DFT results

bismuth orthovanadate in No. 5 by GGA-PBEsol → mean electronic dielectric constant ε$_∞$ 5.061, long-wavelength index of refraction (isotropic average) 2.250; vs experiment: BiVO4 (phase not stated): refractive index = 2.45 (at 670 nm, mean index)
Na4SeS in Pmmn, 2 + 2 superlattice by GGA-PBEsol → mean electronic dielectric constant ε$_∞$ 3.767, average lattice thermal conductivity at 300 K 2.915 W/mK, directionally averaged lattice thermal conductivity at 300 K without isotope scattering 2.931 W/mK, long-wavelength index of refraction (isotropic average) 1.941
CsPdBr3 in C2/m by GGA-PBEsol (remark: doubtful) → mean electronic dielectric constant ε$_∞$ 4.031, long-wavelength index of refraction (isotropic average) 2.008
Y$_3$Se$_2$SF$_3$ in No. 155 by GGA-PBEsol → mean electronic dielectric constant ε$_∞$ 6.500, long-wavelength index of refraction (isotropic average) 2.550